Calculated properties

With PET-OMat-S+D3(BJ) (machine-learned potential), we obtain for MgZn7S8 in I-42m a volume of 19.8 Å³ per atom.